{"formula": "L12 MnNi3", "sg": "Pm-3m", "xc": "PBEsol", "magnetization M [μB/atom]": 1.13, "observed": "saturation moment per atom = 1.1 μB (Cu3Au type, 0 K, ordered)"}
{"formula": "Hf8B5C3", "sg": "I4/mmm", "xc": "WC", "theoretical energy gap [eV]": 0.00}
{"formula": "In2SeS", "sg": "Imm2", "xc": "HISS", "effective mass of electrons [m0]": 0.17}
{"formula": "Ru2Ni2Cu intermetallic", "sg": "I4/mmm", "xc": "PBEsol", "formation energy per atom [eV per atom]": 0.08}